First-principles data

[LAK] Bi1 O6 Ru1 Sc2 (space group No. 146): net moment = 0.10 μB/atom
[PBE+U] F6 Mn1 Ta1 (space group No. 132): net moment = 0.50 μB/atom
[r2SCAN] Co6 Fe6 Ni1 Pt1 (space group No. 99): net moment = 2.15 μB/atom
[LDA] O9 Ru1 Sr3 Zr2 (space group No. 123): net moment = 0.00 μB/atom
[SCAN] Co2 Pd1 Pt1 (space group No. 123): net moment = 1.19 μB/atom
[PBEsol] MnCl2 (manganese dichloride), 2D sheet, in the unit cell of CoCl2: net moment = 1.67 μB/atom
[PBE] Co1 Fe2 Ni1 (space group No. 10), -2.4% biaxial strain parallel to (100): net moment = 1.90 μB/atom
[PBE+U] Al9 Gd2 Ir2 Rh1 (space group No. 63): net moment = 0.00 μB/atom